Calculated properties

According to DFT-HSE06, V_O+H near the interface of Al2O3 and As-terminated In0.5Ga0.5As(001) (a-Al2O3 region, 2.8 Å from interface 1 (top face of As-terminated In0.5Ga0.5As(001) facing Al2O3)) (remark: one site in one model; not checked against measurements) has an E_bind(H) referenced to H interstitial 5.0 Å deep in a-Al2O3, EF = EV of In0.5Ga0.5As, positive for binding of 1.03 eV, a H binding energy (positive if bound) relative to interstitial H 5.0 Å into amorphous Al2O3, Fermi level at mid-gap of In0.5Ga0.5As of 0.51 eV and an E_bind(H) referenced to H interstitial 5.0 Å deep in a-Al2O3, EF = EC of In0.5Ga0.5As, positive for binding of -0.01 eV.